DFT results

- LuI2Br (P-1): r2SCAN+rVV10 ρ 5.52 g cm⁻³, energy above the lowest-energy combination of other phases 5 meV/atom, cohesive energy (E_coh) 3.95 eV/atom
- BaF2 (barium difluoride) (P-62m): r2SCAN, of the electrons alone, at long wavelengths n 1.571, refractive index anisotropy (Δn) 0.013 [experiment: BaF2 (Fm-3m): refractive index = 1.458 (at 4000 nm)]
- A15 Nb3Au: DFT-r2SCAN (remark: the magnetic order is undecided) net spin moment 0.17 Bohr magnetons per atom
- ZrTcP (P-62m): DFT-r2SCAN mean atomic volume 15.4 Å^3/atom
- BaAc2Te3S3 (Pmmn): r2SCAN+rVV10 ratio of the second-largest to the largest principal plasma energy 0.98
- AcRuH3 (Pm-3m): PBEsol with the coupling to phonons γ 6.06 mJ/(mol K²)
- ZrCl4 (C2/m): r2SCAN+D4, harmonic r2SCAN wavenumber of the lowest Γ-point optical phonon (negative when imaginary) 50 cm⁻¹, highest Γ-point phonon frequency without LO-TO splitting (r2SCAN) 385 cm⁻¹, DFT (r2SCAN) frequency of the lowest-lying period-doubling lattice mode (imaginary taken as negative) 8 cm⁻¹, r²SCAN minimum phonon frequency (negative if imaginary, otherwise set to 0) 0 cm⁻¹, ω_max (r2SCAN) 418 cm⁻¹, phonon DOS centroid (r2SCAN) 185 cm⁻¹
- TaPtGe (Pnma): DFT-r2SCAN mean atomic volume 16.0 Å^3/atom
- Th3CSb (Cmcm): r2SCAN, from the optical spectrum plasma frequency of the conduction electrons 2.83 eV
- ZrTeI (Pmmn): r2SCAN+rVV10 mean atomic volume 31.8 Å^3/atom
- ThH2Br2 (Cmcm): optB86b-vdW ρ 5.81 g cm⁻³, energy above the lowest-energy combination of other phases 243 meV/atom
- Sr2UN3Cl (P-6m2): DFT-r2SCAN ρ 5.76 g cm⁻³, energy above the lowest-energy combination of other phases 7 meV/atom, cohesive energy (E_coh) 5.28 eV/atom
- MgIn2S4 (magnesium thioindate) (Fd-3m): r2SCAN+rVV10 static dielectric constant ε_0 11.2
- BaLaON (Cc): GW (G₀W₀@r2SCAN) calculated band gap 2.22 eV
- Zn2GeSiSb4 (I-4): DFT-HSE06 calculated smallest direct gap 0.94 eV
- MgCd (Pm-3m): r2SCAN+rVV10 solar absorptivity of a planar surface 14 %, quasi-static Q_LSPR (−ε_1/ε_2) at 532 nm 2.17, power reflection coefficient at 532 nm 86 %, visible light transmittance of a film 10 nm thick 17 %, ΔR between polarizations at 532 nm 0 points, ratio of the second-largest to the largest principal plasma energy 1
- BaCaGe (Pnma): DFT-r2SCAN static dielectric constant ε_0 29.7
- Ni3InH (Pm-3m): DFT-r2SCAN mean atomic volume 10.4 Å^3/atom
- Rb2TeBr4 (P4/mmm): r2SCAN+rVV10 E_form -1.28 eV/atom
- LiCa2In (Fm-3m): DFT-PBE mean atomic volume 28.9 Å^3/atom
- Na3SBr (R3c): DFT-PBEsol ρ 2.22 g cm⁻³
- K2Na3LiSb2 (P-4m2), gap: HSE06, wavelength: 589, thickness: 500: an independent-particle absorption spectrum (r2SCAN, shifted to HSE06's gap) calculated offset of the absorption edge above E_g 0.05 eV, spread of the absorption onset energy E_onset between polarisations 0.00 eV, absorption coefficient at 589 nm 4.44 per μm, theoretical maximum solar cell efficiency for a film 500 nm thick 28.1 %
- alpha-Zr2N2S: DFT-r2SCAN ρ 5.52 g cm⁻³, energy above the lowest-energy combination of other phases 11 meV/atom, cohesive energy (E_coh) 6.75 eV/atom
- Rb2BeSe2 (Ibam): r2SCAN, of the electrons alone n 1.951, refractive index anisotropy (Δn) 0.130